Simulation summary

- monoclinic Ag4C4N4STe3 (No. 6), +4.5% biaxial strain in the (001) plane, other dimensions held: Hartree-Fock energy at which optical absorption first reaches 10 per micrometre 8.975 eV, 589 nm reflectivity 6.103 %, 589 nm refractive index 1.656, 193 nm refractive index 1.814, optical extinction coefficient at a wavelength of 193 nm 0.000
- beta-BaHfO8P2: SCAN energy at which optical absorption first reaches 10 per micrometre 5.979 eV, 589 nm reflectivity 7.008 %, 589 nm refractive index 1.720, optical extinction coefficient at a wavelength of 589 nm 0.000, 193 nm refractive index 2.170, optical extinction coefficient at a wavelength of 193 nm 0.477